With r2SCAN+rVV10, we obtain for a polar tetragonal (P4mm) PbZr₀.₅Ti₀.₅O₃(001) slab between the (001) faces of two short-circuited vanadium electrodes (17 cation planes thick, ending in (Zr,Ti)O2, ordered alloy, bcc V strained to fit the film, abrupt single-domain model, planes counted from the interface that the polarization points away from) (remark: not checked against measurements; the electrode is strained by up to 5.3%) an out-of-plane polar displacement of cations relative to anions in cation layer 1 of 0.43 Å, an out-of-plane polar displacement of cations relative to anions in cation layer 2 of 0.47 Å, an out-of-plane polar displacement of cations relative to anions in cation layer 3 of 0.36 Å, an out-of-plane polar displacement of cations relative to anions in cation layer 4 of 0.49 Å, an out-of-plane polar displacement of cations relative to anions in cation layer 5 of 0.36 Å and an out-of-plane polar displacement of cations relative to anions in cation layer 6 of 0.48 Å.
With harmonic transition-state theory on rev-vdW-DF2, we obtain for the reaction Ru(C2H5)Cp(CO)2* → RuCp(CO)2* + C2H5* on Ru(10-15) precovered with 11.8 H per nm² (1.69 nm² cell) (remark: this method missed its lab check on clean surfaces' barriers; may be too fast, as any rise to the separated fragments isn't counted) a decadic logarithm of the forward rate coefficient in s⁻¹ at 200 °C of 8.0, a decadic logarithm of the forward rate coefficient in s⁻¹ at 300 °C of 8.7, a decadic logarithm of the forward rate coefficient in s⁻¹ at 400 °C of 9.3 and a base-10 logarithm of the reaction probability per incident gas molecule at 300 °C, if not blocked by the layer of 0.0.
Calculations on a Cl atom (in BClH3N2; bonded to B; accepting an H bond from N) of the adsorbed product of the step N-BCl2* + N2H4 → N-BCl(NHNH2)* + HCl (earlier: BCl3 binds at N-H and loses Cl as HCl) on β-Si₃N₄(0001) (6.0 NH₂/nm², 6.0 NH/nm²) (coverage 0.67 per nm²) with r2SCAN ΔSCF on r2SCAN+rVV10 geometries (remark: its lab check passed, but had no case like this; the product may have lower forms) yield a Cl 2p3/2 core-level binding energy (CLBE, from the surface's pre-adsorption vacuum level, aligned to one measured peak) of 203.87 eV.
With DFT (r2SCAN), we obtain for the Ga_{Si}–Feᵢ pair in c-silicon (net spin 4 μB at charge +1 and 3 μB at charge 0) (remark: this method missed its lab check) a donor level (+1/0) above E_v of 0.02 eV and a donor level (+1/0) below E_c of 0.75 eV.
Calculations on a regular Si-O bond near the interface of SiO2 on Si0.5Ge0.5(001) strained to Si (0.8 Å into the amorphous SiO2 from interface 1, total charge 0, reaction: Si-O + HF → Si-F + H-O) with hybrid DFT (HSE06) (remark: one path at one site in one model; an end point may not be fully relaxed; not checked against measurements) yield an E_IS − E(site⁰) − E(HF, gas) of 0.01 eV, an E_TS relative to neutral site + HF(g) of 1.69 eV and a final-state energy, E_FS, with the bare neutral site and HF in the gas phase as the energy zero of 1.31 eV.
Calculations on a single H atom inserted into amorphous W₂C (in one cell, at the most stable site, with nearby atoms W 2.04, W 2.05, W 2.12, W 2.12, W 2.18 Å away, without zero-point energy) with DFT (r2SCAN) (remark: not checked against measurements; a learned potential made the glass) yield a solution energy per atom at the energetically most favourable site, relative to H₂(g) of 0.02 eV.
With DFT (r2SCAN), we obtain for diffusion of B-site La via B vacancies in cubic boron arsenide in F-43m, #216 (path: the lowest for long-range travel, charge -3) (remark: not checked against measurements) a lowest principal value of the elastic dipole difference, saddle point minus orientation-averaged ground state (positive = expansive) of -4.4 eV, an intermediate principal value of the saddle-point elastic dipole tensor relative to the orientation-averaged ground state (positive = expansive) of -2.2 eV and a maximum eigenvalue of the elastic dipole difference P_saddle − ⟨P_gs⟩, with ⟨ ⟩ the average over orientations (positive = expansive) of 3.2 eV.
With r2SCAN+rVV10, we obtain for the reaction O-InMe(dmp)* + H2O → O-In(OH)(dmp)* + CH4 (co-reactant's ligand exchange; following O-H* + InMe2(dmp) → O-InMe(dmp)* + CH4; the grafted In is bonded to one O of the surface; dmp = 3-dimethylaminopropyl) on (101) face of α-cristobalite (SiO₂) bearing 4.9 single silanols (≡Si–OH) per square nanometre (1.63 nm² cell) a ZPVE correction to ΔE‡ referenced to the adsorbed reactants of -0.14 eV, a ZPE correction to the TS energy (relative to separated reactants) of -0.01 eV, a ZPE correction to E_ads (before reaction) of 0.12 eV and a change in zero-point energy from isolated reactants to isolated products of 0.05 eV.
With DFT (PBEsol), we obtain for the band of the in-plane vibration of H bonded to three Mo (the highest in wavenumber of 3 such; one mode per cell) at the reacting site before the step SiH2* → SiH* + H* (earlier: SiH4 dissociates at its bond to H, then the fragment gives H to the face) on pristine Mo(110) slab (1.1 nm² cell) (remark: not checked against measurements) an integrated IR absorption intensity per cell, polarised along the surface normal of 0.1 km/mol.
Calculations on the aqueous cleavage of the Si-O bond of Si(CH3)2(OH)-OSiH3 (a cluster model of a low-k organosilicate) by F⁻ with NH4⁺ (3 further explicit waters, etchant at 1 mol/L, its parts already together, associative path) with PBE0-D3(BJ)/SMD//B3LYP-D4 (remark: this method missed its lab check; the change with temperature is unreliable) yield a log10 of the per-bond transition state theory rate in s⁻¹ at 80 °C with 1 M preformed etchant complex of 0.0.
Calculations on the Ga_{Al}–Mg_{Al} pair in sapphire (aluminum oxide) (charge +1, spin 1, about C1 symmetry, nucleus: O with 3 Al at 1.86 to 2.04 Å, 6.17 Å from the atom with the most spin) with DD-PBE0 on HSE06 geometries yield an isotropic part of the ¹⁷O hyperfine tensor of -25.7 MHz, a uniaxial hyperfine constant b of the oxygen-17 nucleus (A∥ = a + 2b) of -56.4 MHz, a C_Q(¹⁷O) of -12.6 MHz and a Voronoi spin population of the atom of 0.715 electrons.
Calculations on an O vacancy holding one H (charge 0; as H on metal; the missing O was bonded to 3 In and 1 Zn; nearest metals Zn at 1.8 Å, In at 2.2 Å, In at 2.4 Å, In at 2.4 Å and Ga at 3.7 Å) in amorphous form of InGaZnO₄ with HSE06 on r2SCAN geometries (remark: not checked against measurements; a learned potential made the glass; it may ionize in a larger cell; this form is never the stable one in HSE06) yield an RMS field spread σ_B of the whole In, Ga and H EPR hyperfine pattern about its center of gravity of 698.3 mT, a standard deviation σ of the entire In, Ga and H hyperfine pattern in ESR after removing the nucleus with the largest contribution of 60.4 mT and a spin delocalization (participation ratio, fraction of the ~170-atom cell) of 0.033.
With r2SCAN ΔSCF on r2SCAN+rVV10 geometries, we obtain for an F atom (in C4HF6; bonded to C; F-C 1.30 Å; one of 2 alike) of reacted hexafluorobutadiene (turned into C4HF6 (with H from the slab, on Hf and O)) on hydroxylated m-HfO₂(001) at a bridging OH coverage of 7.6 nm⁻² (coverage 0.95 per nm²) (remark: not checked against measurements; other products may be lower) a core-level F 1s binding-energy shift relative to F bonded to C in gaseous C₄F₆, F-C 1.31 Å of -0.62 eV, an initial-state part of the F 1s shift (relative to F bonded to C in gaseous C4F6, F-C 1.31 Å) of 0.17 eV and a final-state (screening) part of the F 1s shift (relative to F bonded to C in gaseous C4F6, F-C 1.31 Å) of -0.79 eV.
Calculations on the reaction Ca* + CO(g) → Ca(CO)* at a top Ca atom (originally bonded to 7 F) on (111) CaF₂ (1.52 nm² cell) with RPBE//r2SCAN+rVV10 (remark: not checked against measurements) yield a reaction energy of the ligand uptake step of 0.00 eV.
Calculations on the point defect Ag_{Ta} in LiNbO3-type lithium tantalate with r2SCAN with HSE06 band edges (remark: a further charge may be stable; the carriers may be the host's own; a charge may not be stable) yield a maximum stable charge state of 4 e.
Calculations on an In atom (bonded to 6 O and 1 H; to 6 O without the defect; 1.96 Å from the defect) at interstitial H (charge -1; as H on metal; nearest metals In at 1.7 Å, In at 2.0 Å, In at 3.1 Å, In at 3.5 Å and Ga at 3.7 Å) in amorphous In-Ga-Zn oxide (In:Ga:Zn = 10:1:1) with DFT (r2SCAN) (remark: such values missed their lab check, which had only other elements; a learned potential made the glass; usually not the lowest form at this charge) yield a C_Q(¹¹⁵In) of 141 MHz and a η (EFG) of 0.89.
Calculations on the reaction Ti(NMe2)4* → Ti vacancy + Ti(NMe2)4(g) at a top Ti atom (originally bonded to 4 O and 2 F) on fluorinated anatase TiO2(101), with 10.3 F per nm² (1.16 nm² cell) with r2SCAN+rVV10 (remark: not checked against measurements; a state may be metastable) yield a desorption energy of the volatile etch product of 2.43 eV.
With harmonic transition-state theory on optB88-vdW//rev-vdW-DF2, we obtain for the dissociation of adsorbed AlCl₃ into adsorbed AlCl₂ and Cl on PF₃-precovered Al/Ir-terminated IrAl(110) (2.9 PF₃/nm²) (1.02 nm² cell) (remark: the same calculation in rev-vdW-DF2 missed its lab check on clean surfaces' barriers; may be too fast, as any rise to the separated fragments isn't counted) a decadic logarithm of the forward rate coefficient in s⁻¹ at 200 °C of 9.0, a decadic logarithm of the forward rate coefficient in s⁻¹ at 300 °C of 9.7, a decadic logarithm of the forward rate coefficient in s⁻¹ at 400 °C of 10.2 and a base-10 logarithm of the reaction probability per incident gas molecule at 300 °C, if not blocked by the layer of 0.0.
Calculations on amorphous La₂O₃ with one added Au atom (charge +1, Fermi level at mid-gap, mean over cells' lowest sites) with DFT (r2SCAN) (remark: not checked against measurements; a learned potential made the glass; the glass settled further in some cells) yield a solution energy with bulk gold as the reference state of 1.04 eV and a solution energy with a gas-phase Au atom as reference of -2.39 eV.
Calculations on SiO₂/GaN(1-100) interface with a nearby nitrogen vacancy (0.5 Å into the GaN from interface 1, at a site bonded to 3 Ga + 1 Si) with hybrid DFT (HSE06) (remark: one site in one model) yield a total spin moment in charge state -3 of 0.00 Bohr magnetons and a minimum Si-Ga distance across the vacancy (q = -3) of 2.52 Å.
Calculations on Co(CO)₃(NO) on Si-terminated CoSi₂(111) with a preadsorbed CO density of 3.6 × 10¹⁴ cm⁻² (1.12 nm² cell) with rev-vdW-DF2 (remark: this method missed its lab check on clean surfaces) yield an energy of adsorption (negative = exothermic) of -0.56 eV.
Calculations on P-4m2 Si₃Ge with 1.9×10²⁰ Sb atoms/cm³ occupying 0.521% of the Si positions (ordered alloy, periodic array of neutral dopants, site beside 2 Si and 2 Ge, at the undoped r2SCAN lattice, site symmetry mm2, no spin-orbit coupling) with DFT (r2SCAN) (remark: the same calculation in HSE06 missed its lab check; another form is close in energy, and other methods may prefer it) yield an electron optical mass parallel to c for the rigid-band host at equal carrier concentration of 0.311 m_e and a rigid-band optical mass m*_opt perpendicular to c of the undoped crystal at matched electron density of 0.581 m_e.
With transition-state theory on r2SCAN+rVV10, we obtain for the reaction O-SnMe(NMe2)2* + H2O → O-SnMe(NMe2)(OH)* + HNMe2 (co-reactant's ligand exchange; following O-H* + SnMe(NMe2)3 → O-SnMe(NMe2)2* + HNMe2; the grafted Sn is bonded to one O and one OH of the surface) on OH-terminated β-Ga₂O₃(010) with 5.8 terminal OH/nm² plus 5.8 bridging OH/nm² (1.37 nm² cell) (remark: this method missed its lab check on barriers; a higher saddle may lie on the way; the barrier may be largely the molecule's release from another site) a log10 r (r in s⁻¹ per free site), from the gas phase at 1 Torr and 100 °C of 1.7, a log10 r (r in s⁻¹ per free site), from the gas phase at 1 Torr and 200 °C of 1.7, a log10 r (r in s⁻¹ per free site), from the gas phase at 1 Torr and 300 °C of 1.6, a log10 r (r in s⁻¹ per free site), from the gas phase at 1 Torr and 400 °C of 1.6, a log10(k/s⁻¹) from the adsorbed state at 100 °C of 2.2 and a log10(k/s⁻¹) from the adsorbed state at 200 °C of 4.3.
With DD-RSH-CAM, we obtain for Er on Ge's site in rutile GeO2 in P42/mnm (remark: a charge may not be stable; the host's gap may be too wide; this method missed its lab check; 4f levels left out) a donor level (+1/0) above E_v of 1.29 eV, a donor level (+1/0) below E_c of 3.90 eV, an acceptor level (0/−1) above E_v of 1.49 eV and an acceptor level (0/−1) below E_c of 3.71 eV.
With hybrid DFT (HSE06), we obtain for the point defect Coᵢ in luzonite AlGa₃As₄ in P-43m, #215 (an ordered alloy) (remark: this charge state isn't settled) a shortest Co–Al bond length, q = +1 of 2.55 Å.
With r2SCAN+rVV10, we obtain for Mg 5-mer on clean Ge(100) reconstructed p(2×2) with buckled dimers (unreacted with the surface) (remark: this method missed its lab check; an atom lies within the surface; may include a change of the surface itself; a larger cell may hold a lower, longer shape; the flat form isn't level) a total energy difference, heaped or upright configuration minus flat-lying configuration of 0.80 eV.
With DFT (r2SCAN), we obtain for an O atom (bonded to 2 In and 2 Ga; 2.78 Å from the defect) at interstitial H (charge -1; as H on metal; nearest metals Ga at 1.8 Å, In at 2.0 Å, In at 2.7 Å, Ga at 3.2 Å and In at 3.4 Å) in amorphous In-Ga oxide (In:Ga = 1:2) (remark: not checked against measurements; a learned potential made the glass; usually not the lowest form at this charge; without the cell's charged background, about 0.2 eV higher per unit of positive charge; with the core hole its sign may differ) an initial-state O 1s core-level binding energy shift relative to the O average in the defect-free film of 0.67 eV and an initial-state oxygen 1s core-electron binding energy minus that of the same atom without the defect of 0.03 eV.
Calculations on the reaction of gaseous MoI₄ with 6 Si₂Cl₆(g) to give solid MoSi₂, 6 SiCl₄(g) and 4 SiCl₃I(g) with r2SCAN+rVV10//rev-vdW-DF2 (remark: this method missed its lab check, putting depositions too far uphill) yield an electronic energy of reaction of -3.48 eV, a ΔG at 200 °C with each gas at 1 bar of -5.13 eV, a ΔG at 300 °C with each gas at 1 bar of -5.43 eV and a ΔG at 400 °C with each gas at 1 bar of -5.71 eV.
With r2SCAN molecular dynamics, we obtain for the recoil ejection of WCl from the surface of Cl/W(110) at a coverage of 7.1 atoms/nm² (kick along the outward normal to the group WCl as a whole with ligands that it shared with its neighbours, which has 10 W-W, 1 W-Cl and 2 Cl-W bonds to the surface and whose W lies 1.93 Å below the highest atom, 0.85 nm² cell at 0 K) (remark: this method missed its lab check on differences between elements' cohesive energies; it probably has to squeeze past another atom; the threshold for a recoil of one of its atoms alone could be quite different) a critical recoil energy of 12.3 eV and a recoil-threshold to frozen-atom-removal energy ratio of 1.19.
With hybrid DFT (HSE06), we obtain for wurtzite-type GaN with magnesium substituted on 16.7% and tin on 16.7% of the cation sites (stress-free, one quasi-random Ga32Mg8Sn8N48 cell) (remark: not checked against measurements) a clamped static relative permittivity perpendicular to the c axis of 9.77 and a static dielectric constant parallel to c at constant strain, ε_∥^S of 10.93.
Calculations on the dissociative ionization of AsH₂(hmds) in the gas phase forming the AsH₂⁺ fragment ion, neutral bis(trimethylsilyl)amido and 2 electrons (hmds: bis(trimethylsilyl)amido) with PBE0-D3(BJ)//ωB97X-D3(BJ) (remark: not checked against measurements) yield a thermochemical onset at 0 K of 12.33 eV.
Calculations on the dissociation of adsorbed Si₃H₈ into adsorbed SiH₃SiH₂SiH₂ and H on CO-precovered Ni/Si-terminated NiSi(111) (8.6 CO/nm²) (1.16 nm² cell) with optB88-vdW//rev-vdW-DF2 (remark: not checked against measurements; the surface itself rearranges; the layer rearranges into a higher form than its reference, and a lower one may exist) yield a Δ_rE for separately adsorbed species of -0.42 eV.